Calculated properties

Hg3Zn3Se3Te2S in P31m, Al substituting for Zn, 1 in 9 | PBE+D3(BJ) | computed HOMO-LUMO energy gap ΔEHL 0.000 eV
hexagonal RuNiAl₆ in P6̄m2, hexagonal, Ag_Ru center, substituted fraction x = 1/4 | DFT-LDA | D(E) averaged from about 0.4 eV below to about 0.4 eV above EF 0.325 states/eV per atom
rhombohedral Sn₄S₅Te₃ in R3m, rhombohedral | PET-OMat-S (machine-learned potential) | elastic stiffness constant C44 16.94 GPa | highest phonon frequency at q = 0 for the cell used in the calculation 291.5 cm^-1 | Poisson's ratio νH in the Hill approximation 0.292 | vL (polycrystal) 3.334 km s⁻¹ | shear sound speed (polycrystalline) 1.806 km s⁻¹ | θD from elastic constants 196.9 K
monoclinic Cd₂P₃I in C2/c, monoclinic, (001) surface, t_film = 7.4 Å | DFT (PBEsol) | surface energy γ 0.69 J/m2
rock-salt silver monochloride in Fm3̄m, cubic, (001) surface, t_film = 10.9 Å | DFT (PBEsol) | surface energy γ 0.19 J/m2
CdSnPBi in R3m, (11-20) surface, 6.7 Å film | DFT (PBE) | surface energy γ 0.41 J/m2
rhombohedral SiGe in R3m, rhombohedral | r2SCAN meta-GGA | computed largest energy gap near the Fermi level 0.581 eV | computed HOMO-LUMO energy gap ΔEHL 0.581 eV; vs measured: Si0.5Ge0.5 (alloy, amorphous): optical gap 1.43 eV (film, hydrogenated a-Si,Ge:H, about 50 at.% Ge, magnetron sputtered, Tauc plot)
orthorhombic Ta₂NbGe₆ in C222, orthorhombic | DFT (PBEsol) | D(E) averaged from about 0.4 eV below to about 0.4 eV above EF 0.342 states/eV per atom
Si2N2O in Cmc21, (110) surface, 18.7 Å film | PBE+D3(BJ) (remark: doubtful: it includes the strain energy of another functional's geometry) | surface energy γ 2.05 J/m2
monoclinic PdTeSe in C2/m, monoclinic, (010) surface, t_film = 7.9 Å | DFT (PBE) | D(E) averaged from about 0.2 eV below to about 0.2 eV above EF 0.533 states/eV per atom
triclinic Ge₉Si₁₁P in P1, triclinic, far configuration | DFT (PBEsol) | shortest P···P pair distance d_min 4.570 Å
tetragonal Nb₂RuPt in P4/mmm, tetragonal, Nb_Pt⁰ center, 32-atom host supercell | DFT (PBEsol) | D(E) averaged from about 0.4 eV below to about 0.4 eV above EF 0.775 states/eV per atom